| Formula | Case | Theory | Remark | Distance between the attacked Y and the leaving O [angstrom] | Distance of the molecule's fluorine atom from the attacked yttrium atom [angstrom] | Distance between the F of the molecule and the transferred H [angstrom] | r(leaving O···transferred H) [angstrom] |
|---|---|---|---|---|---|---|---|
| amorphous Y2Si2O7 | reaction Y-O + HF → Y-F + H-O of one molecule with one Y-O bond, at one 2.44 Å bond picked as typical, with the attacked Y bonded to 7 O, and the leaving O to 1 Si and 2 Y at angles of 102° and 136° to the bond, in the product | r²SCAN+rVV10 | a learned potential made the glass; other bonds change too; the molecule falls apart with no barrier | 3.19 | 2.18 | 3.29 | 0.98 |